Calculated properties

Calculations on CaZn₄O₅ [I4/mmm] with r²SCAN yield an energy of formation of -1.81 eV/atom.